In the lab, Br3 Zr1 (P63/mcm) shows a formation enthalpy of -632 kJ/mol, or -1.64 eV/atom (hexagonal). At the r²SCAN+rVV10 level, Br3 Zr1 in P6_3/mcm shows a formation energy from the elements of -1.6 eV per atom.
According to r²SCAN+rVV10, Bi2PtO4 in P4/ncc has a formation energy from the elements of -1.1 eV per atom.
At the r²SCAN+rVV10 level, Al2 Mg2 Se5 in R-3m shows a formation energy from the elements of -1.2 eV per atom.
At the DFT-r2SCAN level, C2 In2 Ti3 in P-3m1 shows a formation energy from the elements of -0.7 eV per atom.
At the DFT-r2SCAN level, YBiSc2S6 in R3 shows a formation energy from the elements of -1.8 eV per atom.
At the r²SCAN+rVV10 level, Mo3OsIr3 in P63/m shows a formation energy from the elements of -0.2 eV per atom.
According to DFT-r2SCAN, In2 N9 Ti8 in R-3m has a formation energy from the elements of -1.6 eV per atom.
According to r²SCAN+rVV10, Hf2 O3 S1 in P4/nmm has a formation energy from the elements of -3.3 eV per atom.
At the DFT-r2SCAN level, SrSnTe2 in P-3m1 shows a formation energy from the elements of -1.1 eV per atom.
According to DFT-r2SCAN, Au2 Hf2 Os2 Ti1 in I4/mmm has a formation energy from the elements of -0.6 eV per atom.
According to r²SCAN+rVV10, O7 P2 Si1 in P6_3/m has a formation energy from the elements of -2.5 eV per atom.
At the DFT-r2SCAN level, C1 K2 N2 in C2/m shows a formation energy from the elements of -0.6 eV per atom.
At the r²SCAN+rVV10 level, Ge7 Ni22 S4 in Amm2 shows a formation energy from the elements of -0.3 eV per atom.
According to DFT-r2SCAN, Au1 Ge11 Sc16 in P-4 has a formation energy from the elements of -0.9 eV per atom.
At the DFT-HSE06 level, Ba3 Bi4 Br8 I4 Sr9 in C2 shows a formation energy from the elements of -1.8 eV per atom.
At the DFT-r2SCAN level, Cd1 O2 Zn1 in Pna2_1 shows a formation energy from the elements of -1.4 eV per atom.